DFT results

Calculations on a nearest-neighbor Zr_Al–La_Al pair in alpha-alumina (charge 0, spin 1/2, about C3 symmetry, nucleus: Al with 6 O at 1.84 to 2.01 Å, 3.56 Å from the atom with the most spin, mean of 3 alike) with DD-PBE0 on HSE06 geometries yield a ²⁷Al nuclear quadrupole coupling constant (NQCC) of -4.56 MHz and a Voronoi spin population of the atom of 0.001 electrons. With DD-PBE0 on HSE06 geometries, we obtain for B on Al's site next to Y on Al's site in wurtzite AlN (P63mc) (charge -1, spin 1/2, about Cs symmetry, nucleus: Al with 4 N at 1.89 to 1.92 Å, 3.13 Å from the atom with the most spin, mean of 2 alike) a ²⁷Al nuclear quadrupole coupling constant (NQCC) of -2.41 MHz and a Voronoi spin population of the atom of 0.017 electrons.